crystal  space group  method  remark  result
ZrFe4Si2  P42/mnm  DFT-r2SCAN  doubtful  elastic stiffness c11 106.2 GPa; elastic stiffness c12 170.9 GPa; elastic stiffness c13 140.1 GPa; elastic stiffness c33 228.9 GPa; elastic stiffness c44 42.06 GPa
CsSnBiI6  P-31c  PET-OMAD-S+D3(BJ) (machine-learned potential)  doubtful: it relaxed to a cell whose proportions differ from the given one's by over 8%  elastic stiffness c11 19.94 GPa; elastic stiffness c12 16.15 GPa; elastic stiffness c13 10.90 GPa; elastic stiffness c33 18.61 GPa; elastic stiffness c44 3.21 GPa; highest phonon frequency at q = 0 for the cell used in the calculation 150.8 1/cm
RbBrF2  R-3m  PET-MAD-S 1.6 (machine-learned potential)  -  elastic stiffness c11 27.83 GPa; elastic stiffness c12 14.34 GPa; elastic stiffness c13 14.65 GPa; elastic stiffness c33 22.30 GPa; elastic stiffness c44 -1.45 GPa
SnGe4Se2Te3  R3m  MACE-MPA-0 (machine-learned potential)  doubtful: the cell is unstable against strain in DFT  elastic stiffness c11 68.10 GPa; elastic stiffness c12 20.58 GPa; elastic stiffness c13 16.80 GPa; elastic stiffness c33 17.84 GPa; elastic stiffness c44 -0.33 GPa
La2Ni3AlGe4  P-4m2  MACE-MPA-0 (machine-learned potential)  -  elastic stiffness c11 155.1 GPa; elastic stiffness c12 48.35 GPa; elastic stiffness c13 77.55 GPa; elastic stiffness c33 167.8 GPa; elastic stiffness c44 -15.09 GPa
BaGaSbF  P4/nmm  PET-MAD-S 1.6 (machine-learned potential)  -  elastic stiffness c11 53.89 GPa; elastic stiffness c12 55.11 GPa; elastic stiffness c13 32.77 GPa; elastic stiffness c33 37.86 GPa; elastic stiffness c44 21.59 GPa
Na2MgCoF6  R3  DFT-r2SCAN  doubtful: the result may have an error that comes from the set-up or the analysis  elastic stiffness c11 96.94 GPa; elastic stiffness c12 61.39 GPa; elastic stiffness c13 71.53 GPa; elastic stiffness c33 57.04 GPa; elastic stiffness c44 39.23 GPa
Ba2TiMnSe6  P-3m1  SevenNet-0 (machine-learned potential)  not the ground state  elastic stiffness c11 43.68 GPa; elastic stiffness c12 27.92 GPa; elastic stiffness c13 20.26 GPa; elastic stiffness c33 48.52 GPa; elastic stiffness c44 -1.96 GPa
La8IrPt5  I-4  PET-OMAD-S (machine-learned potential)  -  elastic stiffness c11 87.38 GPa; elastic stiffness c12 61.85 GPa; elastic stiffness c13 60.85 GPa; elastic stiffness c33 83.58 GPa; elastic stiffness c44 -0.25 GPa
β-PtAl  -  MACE-MPA-0 (machine-learned potential)  -  elastic stiffness c11 141.7 GPa; elastic stiffness c12 204.6 GPa; elastic stiffness c44 71.81 GPa
Hf7Ta  Im-3m  SevenNet-0 (machine-learned potential)  doubtful: the cell is unstable against strain in DFT  elastic stiffness c11 94.28 GPa; elastic stiffness c12 99.16 GPa; elastic stiffness c44 -3.81 GPa
KGaTe2  I-42d  SevenNet-0 (machine-learned potential)  doubtful: the cell is unstable against strain in DFT  elastic stiffness c11 32.10 GPa; elastic stiffness c12 16.66 GPa; elastic stiffness c13 12.49 GPa; elastic stiffness c33 15.57 GPa; elastic stiffness c44 6.43 GPa
KLi2Au3P2  R-3m  DFT-r2SCAN  doubtful: the cell is unstable against strain in DFT  elastic stiffness c11 -95.97 GPa; elastic stiffness c12 175.8 GPa; elastic stiffness c13 25.57 GPa; elastic stiffness c33 74.87 GPa; elastic stiffness c44 -57.84 GPa
Rh2NiIn3  P-3m1  PET-OMat-S (machine-learned potential)  -  elastic stiffness c11 195.7 GPa; elastic stiffness c12 113.7 GPa; elastic stiffness c13 91.79 GPa; elastic stiffness c33 216.9 GPa; elastic stiffness c44 15.74 GPa
BaPt2CuGa4  R-3m  PET-OMAD-S (machine-learned potential)  -  elastic stiffness c11 141.2 GPa; elastic stiffness c12 88.03 GPa; elastic stiffness c13 41.78 GPa; elastic stiffness c33 99.54 GPa; elastic stiffness c44 12.75 GPa
NiAg7Al8  Pm-3m  DFT-PBEsol  doubtful: the cell is unstable against strain in DFT  elastic stiffness c11 53.21 GPa; elastic stiffness c12 127.7 GPa; elastic stiffness c44 17.81 GPa
rhombohedral BaTiO3  -  DFT-HSE06  -  elastic stiffness c11 256.2 GPa; elastic stiffness c12 68.32 GPa; elastic stiffness c13 25.68 GPa; elastic stiffness c33 231.2 GPa; elastic stiffness c44 36.18 GPa
Ti2Cr2C3  R-3m  DFT-PBEsol  doubtful: the cell is unstable against strain in DFT  elastic stiffness c11 409.4 GPa; elastic stiffness c12 161.5 GPa; elastic stiffness c13 131.6 GPa; elastic stiffness c33 350.2 GPa; elastic stiffness c44 -27.41 GPa
Cu3NiTe4  P-43m  HSEsol  doubtful: the k-mesh, or the interpolation on it, may be too coarse  elastic stiffness c11 21.01 GPa; elastic stiffness c12 8.99 GPa; elastic stiffness c44 -0.04 GPa
KInTe2  I-42d  DFT-r2SCAN  doubtful: the cell is unstable against strain in DFT  elastic stiffness c11 41.55 GPa; elastic stiffness c12 17.03 GPa; elastic stiffness c13 12.70 GPa; elastic stiffness c33 12.82 GPa; elastic stiffness c44 7.11 GPa
SrSiBi2O8  P-3  DFT-PBEsol  doubtful: the cell is unstable against strain in DFT  elastic stiffness c11 75.07 GPa; elastic stiffness c12 47.59 GPa; elastic stiffness c13 30.57 GPa; elastic stiffness c33 64.38 GPa; elastic stiffness c44 6.19 GPa
Ta2Nb2C3  R-3m  PET-OMAD-S (machine-learned potential)  doubtful: the cell is unstable against strain in DFT  elastic stiffness c11 403.6 GPa; elastic stiffness c12 156.6 GPa; elastic stiffness c13 166.8 GPa; elastic stiffness c33 374.2 GPa; elastic stiffness c44 -78.89 GPa
ScMnPt2  I4/mmm  SevenNet-l3i5 (machine-learned potential)  -  elastic stiffness c11 169.0 GPa; elastic stiffness c12 83.76 GPa; elastic stiffness c13 130.1 GPa; elastic stiffness c33 217.2 GPa; elastic stiffness c44 60.34 GPa
CdHgZn2Te4  P-4m2  optB88-vdW  -  elastic stiffness c11 63.11 GPa; elastic stiffness c12 20.55 GPa; elastic stiffness c13 34.59 GPa; elastic stiffness c33 24.97 GPa
ZrW2O8  P-3m1  r²SCAN+D3(BJ)  doubtful: the cell is unstable against strain in DFT  elastic stiffness c11 94.96 GPa; elastic stiffness c12 93.39 GPa; elastic stiffness c13 25.38 GPa; elastic stiffness c33 15.54 GPa; elastic stiffness c44 -7.18 GPa
Mg4Pd2Ag3  P-3m1  EAM (force field)  -  elastic stiffness c11 139.2 GPa; elastic stiffness c12 65.32 GPa; elastic stiffness c13 45.73 GPa; elastic stiffness c33 163.8 GPa; elastic stiffness c44 17.06 GPa
Fe2Al  I4/mmm  MEAM (force field)  -  elastic stiffness c11 159.7 GPa; elastic stiffness c12 178.8 GPa; elastic stiffness c13 88.02 GPa; elastic stiffness c33 236.1 GPa; elastic stiffness c44 75.32 GPa
SrO  P42/mnm  DFT-PBEsol  doubtful: the cell is unstable against strain in DFT  elastic stiffness c11 50.17 GPa; elastic stiffness c12 56.08 GPa; elastic stiffness c13 63.60 GPa; elastic stiffness c33 106.1 GPa; elastic stiffness c44 19.37 GPa
SrBiSe2F  P4/nmm  rVV10  doubtful: the cell is unstable against strain in DFT  elastic stiffness c11 95.58 GPa; elastic stiffness c12 40.43 GPa; elastic stiffness c13 31.62 GPa; elastic stiffness c33 63.01 GPa; elastic stiffness c44 -8.60 GPa
SrPbPt2F12  R-3m  SevenNet-0 (machine-learned potential)  -  elastic stiffness c11 46.26 GPa; elastic stiffness c12 49.15 GPa; elastic stiffness c13 38.84 GPa; elastic stiffness c33 126.6 GPa; elastic stiffness c44 14.85 GPa; highest phonon frequency at q = 0 for the cell used in the calculation 598.0 1/cm
TlIn2WO3F3  R3  PET-OMat-S (machine-learned potential)  -  elastic stiffness c11 34.72 GPa; elastic stiffness c12 32.10 GPa; elastic stiffness c13 20.92 GPa; elastic stiffness c33 22.67 GPa; elastic stiffness c44 6.67 GPa; highest phonon frequency at q = 0 for the cell used in the calculation 826.1 1/cm
Nb2Au3  I4/mmm  SevenNet-0 (machine-learned potential)  -  elastic stiffness c11 153.9 GPa; elastic stiffness c12 179.1 GPa; elastic stiffness c13 177.9 GPa; elastic stiffness c33 217.1 GPa; elastic stiffness c44 48.45 GPa